| Formula | Space group | Theory | Shear modulus [GPa] | Tensile modulus [GPa] |
|---|---|---|---|---|
| LaMg2Bi2 | P-3m1 | r2SCAN+rVV10 | 21 | 55 |
| Sc₄HfN₄ | I4/m | DFT (r2SCAN) | 127 | 308 |
| Sc₂TeSe₂ | Immm | r2SCAN+rVV10 | 32 | 79 |
| EuGa₂Te₄ | Cccm | r2SCAN+rVV10 | 19 | 48 |
| VCrAlC | P-3m1 | DFT (r2SCAN) | 130 | 308 |
| Ca₂NF | R-3m | DFT (r2SCAN) | 48 | 120 |
| olivine-type Mg₂SnSe₄ | - | r2SCAN+rVV10 | 24 | 61 |
| Gd3ScMo6O24 | P1 | DFT (r2SCAN) | 33 | 84 |
| IrIn₃ | P4₂/mnm | r2SCAN+rVV10 | 56 | 141 |
| LaNi₄As₂ | P4₂/mnm | DFT (r2SCAN) | 61 | 161 |
| TiRu₃O₈ | Immm | DFT (r2SCAN) | 102 | 269 |
| Co₂Sn₁₃ | P-1 | DFT (r2SCAN) | 24 | 62 |